DFT results

Q: What does HSE06 hybrid DFT give for a defect pair of an interstitial H atom and Y replacing Hf (H(i)–Y(Hf)) in monoclinic HfO2 (P21/c) (charge +1, spin 1/2, about C1 symmetry, nucleus: O with 2 Hf at 2.14 to 2.17 Å and 1 Y at 2.39 Å, with the most spin)?
A: The PAW-sphere p spin population of the atom is 0.640 electrons.